Computed values

orthorhombic FePtPd3Ir3 in Pmm2 (on the lattice of FePtPd3Ni3) was studied in GAM, where its density of states within about 0.2 eV of the Fermi level equals 1.007 states/eV per atom, its spin polarisation near the Fermi level equals -1.35 % and its largest spin moment on one atom equals 3.105 μB.
Within optB88-vdW, Ga2Bi2S5 in P-3m1 is found to have a density of states within about 0.2 eV of the Fermi level of 0.160 states/eV per atom.
monoclinic Ti6Sb2O in C2/m was studied in HISS, where its density of states within about 0.2 eV of the Fermi level equals 0.558 states/eV per atom.
tetragonal PdAlSn in P4mm (at 4 GPa) was studied in vdW-DF-cx, where its density of states within about 0.2 eV of the Fermi level equals 0.382 states/eV per atom.
Within optB88-vdW, tetragonal TiNi2Pt in P4/mmm (-1.5% biaxial strain in the (001) plane) (remark: doubtful: the average over energy may be far from the value at the Fermi level itself, and can even change the other way) is found to have a density of states within about 0.2 eV of the Fermi level of 0.278 states/eV per atom.
SrAgAs in P-6m2 was studied in MGGAC, where its density of states within about 0.2 eV of the Fermi level equals 0.114 states/eV per atom.
tetragonal BaCdBiBr in P4/nmm was studied in HSE06 hybrid DFT, where its density of states within about 0.2 eV of the Fermi level equals 0.079 states/eV per atom.
trigonal LaAlSi2 in P-3m1 was studied in WC, where its density of states within about 0.2 eV of the Fermi level equals 0.312 states/eV per atom.